Simulation summary

PbSnO2 (P4mm), sheet, 3 layers by rev-vdW-DF2 => nearest-neighbor distance averaged over all atoms 2.278 angstrom, height difference Δz between the highest and lowest atoms 12.53 angstrom, mean interlayer d-spacing 5.072 angstrom
MoPt2-type Ni2V(001) slab, 11.4 Å film by GGA-PBE => nearest-neighbor distance averaged over all atoms 2.512 angstrom, film thickness (nucleus to nucleus) 10.06 angstrom, separation of the closest pair of atoms 2.510 angstrom
MnP-type WP (Pnma), (001) surface, 6.2 Å film by GGA-PBEsol => nearest-neighbor distance averaged over all atoms 2.440 angstrom, film thickness (nucleus to nucleus) 5.274 angstrom, separation of the closest pair of atoms 2.433 angstrom
Sc2AlN3 (Immm), (001) surface, 4.6 Å film by GGA-PBEsol => nearest-neighbor distance averaged over all atoms 2.082 angstrom, film thickness (nucleus to nucleus) 2.898 angstrom, separation of the closest pair of atoms 2.057 angstrom
stishovite (silica), (001)-oriented surface, 6.7 Å film by GGA-PBE => nearest-neighbor distance averaged over all atoms 1.715 angstrom, film thickness (nucleus to nucleus) 5.641 angstrom, separation of the closest pair of atoms 1.665 angstrom
GaAl2N2As (I-4m2), (100) surface, 6.8 Å film by DFT-LDA => nearest-neighbor distance averaged over all atoms 1.953 angstrom, film thickness (nucleus to nucleus) 5.706 angstrom, separation of the closest pair of atoms 1.831 angstrom
Nb2CN(100) slab (Imm2), 6.0 Å film by GGA-PBE => nearest-neighbor distance averaged over all atoms 2.114 angstrom, film thickness (nucleus to nucleus) 4.274 angstrom, separation of the closest pair of atoms 2.026 angstrom
thortveitite (Sc2Si2O7) (C2/m), (110) surface, 5.1 Å film by GGA-PBEsol => nearest-neighbor distance averaged over all atoms 1.714 angstrom, film thickness (nucleus to nucleus) 4.050 angstrom, separation of the closest pair of atoms 1.637 angstrom
NbTiHfN3(010) slab (Imm2), 6.5 Å film by GGA-PBEsol => nearest-neighbor distance averaged over all atoms 2.103 angstrom, film thickness (nucleus to nucleus) 4.583 angstrom, separation of the closest pair of atoms 2.001 angstrom
Pd2Ni3 (C2/m), (001) surface, 5.5 Å film by GGA-PBE => nearest-neighbor distance averaged over all atoms 2.444 angstrom, film thickness (nucleus to nucleus) 3.938 angstrom, separation of the closest pair of atoms 2.417 angstrom
LiGaO2 (Pna21), (100) surface, 8.1 Å film by r2SCAN meta-GGA => nearest-neighbor distance averaged over all atoms 1.807 angstrom, film thickness (nucleus to nucleus) 6.297 angstrom, separation of the closest pair of atoms 1.762 angstrom
tin disulfide(001) slab (Fd-3m), 10.3 Å film by GGA-PBEsol => nearest-neighbor distance averaged over all atoms 2.522 angstrom, film thickness (nucleus to nucleus) 8.251 angstrom, separation of the closest pair of atoms 2.464 angstrom
β-Ge3N4 (P63/m), (0001) surface, 4.6 Å film by GGA-PBEsol (remark: doubtful) => nearest-neighbor distance averaged over all atoms 1.789 angstrom, separation of the closest pair of atoms 1.731 angstrom
ordered Mo0.5W0.5Te2 (C2/m), two-dimensional structure, 1 layer by rVV10 => nearest-neighbor distance averaged over all atoms 2.764 angstrom, height difference Δz between the highest and lowest atoms 3.658 angstrom, lattice constant a 3.592 angstrom, b-axis length 6.224 angstrom
wurtzite indium nitride(10-10) slab (P63mc), 12.4 Å film by GGA-PBE => nearest-neighbor distance averaged over all atoms 2.135 angstrom, film thickness (nucleus to nucleus) 10.37 angstrom, separation of the closest pair of atoms 2.062 angstrom
CsTlP2S6 (Imm2), (100) surface, 7.1 Å film by GGA-PBEsol => nearest-neighbor distance averaged over all atoms 2.279 angstrom, film thickness (nucleus to nucleus) 6.466 angstrom, separation of the closest pair of atoms 1.961 angstrom